First-principles data

formula & case & functional & remark & harmonic normal-mode frequency [1/cm] \\
\hline
Si(100)-(2×1)-H phase with all dimers doubly occupied as H–Si–Si–H & band of the twist of CH2 bonded to two C (mixed with the twist of CH2 bonded to C and Si; one mode per cell) at the reacting site after the step Si-H* + Si(nPr)Cl3 → Si-Si(nPr)Cl2* + HCl, 1.2 nm² cell & rev-vdW-DF2 & the product may have lower forms & 1278 \\
α-cristobalite SiO2(101) with 4.9 single silanols per nm² & band of the O-H stretch of weakly hydrogen-bonded OH bonded to Si (one mode per cell) at the reacting site before the step O-H* + Hf(MeCp)2Me(OMe) → O-Hf(MeCp)2(OMe)* + CH4, 1.6 nm² cell & rev-vdW-DF2 & such values missed their lab check in r2SCAN+rVV10 & 3540 \\